Relaxed structures from a DFT study of these cases:
- bulk wurtzite Zn0.67Mg0.33O; ordered alloy with zigzag chains of the rarer cation, stress-free
- bulk NiAs-type MoN; stress-free
- a shorted capacitor of wurtzite Zn0.67Mg0.33O (0001) between N-ended MoN(0001) electrodes; 8 cation planes thick, ordered alloy with zigzag chains of the rarer cation, NiAs-type MoN strained to fit the film, abrupt single-domain model

They can include metastable forms, forms that only their symmetry keeps from distorting, and reference structures, such as a clean host or a free molecule. Many lattices were held, and may come from another functional. Learned potentials proposed many of the starting structures, and made any amorphous part.

A periodic stack of film and electrode (8 Mg, 12 Mo, 16 N, 24 O and 16 Zn atoms), relaxed in r2SCAN+rVV10 with its third lattice vector free:
76
Lattice="5.6074 0 0 -2.8037 4.8578 0 2.0571 0.4083 30.3874" pbc="T T T"
O 1.893 0.054 0.145
O -0.007 3.157 1.922
O 5.556 0.104 1.971
O 2.912 1.683 1.99
Mg -0.911 4.872 2.309
Zn 1.873 3.277 2.378
Zn 4.695 1.657 2.651
O 1.875 3.265 4.413
O -0.932 4.872 4.353
O 4.685 1.639 4.596
Zn 2.761 1.626 5.01
Zn 0.022 3.307 5.032
Mg 2.838 4.85 5.03
O 2.804 1.633 7.009
O 0.022 3.287 7.024
O 2.853 4.869 7.008
Zn 4.694 1.642 7.553
Zn 1.894 3.263 7.607
Mg -0.907 4.887 7.647
O 4.683 1.646 9.559
O 1.88 3.282 9.594
O -0.942 4.893 9.613
Zn 2.82 1.662 10.173
Zn 0.005 3.259 10.173
Mg 2.795 4.9 10.198
O 2.822 1.657 12.16
O 0.014 3.277 12.163
O 2.826 4.899 12.171
Mg -0.908 4.899 12.748
Zn 4.686 1.663 12.77
Zn 1.884 3.274 12.759
O 1.876 3.268 14.747
O -0.927 4.897 14.714
O 4.681 1.641 14.755
Zn -0.003 3.279 15.33
Mg 2.824 4.879 15.325
Zn 2.807 1.646 15.353
O 2.812 1.662 17.34
O -0.028 3.291 17.301
O 2.841 4.874 17.288
Zn 4.708 1.639 17.9
Zn 1.853 3.302 17.92
Mg -0.938 4.885 18.08
N 2.494 1.223 19.903
N 5.303 1.269 19.873
N 1.137 3.665 19.86
N 3.929 3.69 19.875
Mo 3.914 0.434 21.106
Mo 6.707 0.436 21.132
Mo 2.53 2.861 21.108
Mo 5.315 2.869 21.117
N 2.521 1.254 22.523
N 1.121 3.664 22.488
N 5.298 1.242 22.557
N 3.92 3.682 22.594
Mo 3.853 0.354 23.973
Mo 6.774 0.535 24.004
Mo 2.422 2.854 23.989
Mo 5.423 2.865 23.996
N 3.927 2.056 25.391
N 2.528 4.496 25.419
N 1.119 2.066 25.522
N -0.303 4.481 25.456
Mo 3.92 0.442 26.853
Mo 6.717 0.416 26.881
Mo 2.547 2.877 26.864
Mo 5.3 2.884 26.876
N 3.938 2.054 28.086
N -0.283 4.504 28.098
N 2.5 4.468 28.095
N 1.12 2.067 28.152
O 1.135 2.093 29.529
Zn 2.129 3.797 30.222
Mg 2.096 0.468 30.323
Zn 4.815 2.081 30.327
O 3.967 3.711 30.369
